SrCa2PuSe4 (P2/m) / r2SCAN+rVV10 / magnetization 0.32 T / spin polarization at EF 69 %
Ca2Ni4Ge3Si (P-4m2) / r2SCAN meta-GGA / incompressibility 109 GPa
MgNiRh4Al2 (P4/mmm) / r2SCAN meta-GGA / hyperbolic window width 0.00 eV / average imaginary part of the interband relative permittivity (800–2500 nm) 33
Ac2SnO2 (I4/mmm) / r2SCAN+rVV10 / 5p-projected electron count per Sn site in the occupied bands 2.7 / mean energy of the filled tin 5p states measured from the valence band edge -0.76 eV / 2p-projected electron count per O site in the occupied bands 4.5 / mean energy of the filled oxygen 2p states measured from the valence band edge -3.58 eV
FrGdMnSe3 (Cmcm) / HSE06 hybrid DFT / calculated band gap Eg 2.95 eV
Fr2UO2S2 (C2/m) / r2SCAN shifted to the HSE06 gap+SOC / calculated absorption edge offset above Eg 0.22 eV / E_onset (direct absorption, α = 10/μm) 2.78 eV / α_dir(589 nm) 0.00 per μm / ideal solar conversion efficiency of a 0.5 micron thick PV cell without phonon-assisted absorption 11.6 %
Sr2Cu4Ga3Ge (P-4m2) / r2SCAN meta-GGA / volume-normalised absorption cross-section of a small spherical particle in water over 400–700 nm 28 μm²/μm³ / volume-normalised absorption cross-section of a small spherical particle in water over 700–1350 nm 4.0 μm²/μm³
Li2SrCeCl8 (P2/m) / r2SCAN+SOC / valence-band spin-splitting energy 0.00 meV / coefficient α of the SOC-induced valence-band spin splitting 0.00 eV Å / energy separation of the spin-split conduction bands 0.00 meV / coefficient α of the linear-in-k spin splitting in the conduction band 0.00 eV Å
CsLiHgBr4 (P21/m) / r2SCAN+rVV10 shifted to the HSE06 gap / E_onset (direct absorption, α = 1/μm) 3.37 eV / calculated absorption edge offset above Eg 0.03 eV / E_onset (direct absorption, α = 10/μm) 3.85 eV / α_dir(589 nm) 0.00 per μm / ideal solar conversion efficiency of a 0.5 micron thick PV cell without phonon-assisted absorption 1.8 %
MgHfAs2 (R-3m) / r2SCAN meta-GGA / incompressibility 85 GPa
Nb2CuIn (P4/mmm) / r2SCAN meta-GGA / electric field gradient Vzz at Nb 1.48 ×10²¹ V/m² / η of the EFG at Nb 0.36 / abs(CQ) for Nb 11.5 MHz / highest-frequency Nb NQR line 1.89 MHz / electric field gradient Vzz at Cu -4.03 ×10²¹ V/m² / η of the EFG at Cu 0.00
Ta4AlC2 (Cmcm) / r2SCAN meta-GGA / unscreened Drude plasma energy 3.44 eV / minimum Drude plasma frequency over polarization directions 2.57 eV / energy of the lowest plasmon mode 22.16 eV / solar energy absorption of an opaque layer 45 % / daylight transmittance of a 10 nm film 22 % / hyperbolic window width 0.00 eV
YCuTeS (R-3m) / HSE06 hybrid DFT / calculated direct band gap 2.18 eV / calculated Eg^SOC 1.72 eV / calculated smallest same-k valence-to-conduction gap with SOC 1.97 eV
KBi2SbO6 (R3) / r2SCAN meta-GGA / average K Bader charge 0.84 e / average Bi Bader charge 1.95 e / average Sb Bader charge 2.97 e / average O Bader charge -1.28 e
K3Cm(AsO4)2 (P21/m) / r2SCAN shifted to the HSE06 gap / n (E ∥ b, λ = 589 nm) 1.72 / RI at 589 nm (vibration direction 7° from a) 1.72 / refractive index at 589 nm for light polarized nearly perpendicular to the ab plane 1.73
Ra2CoReO6 (Fm-3m) / r2SCAN+U / width of the fully spin-polarized energy window below the VBM 2.20 eV / opposite-spin conduction band edge above the CBM 0.28 eV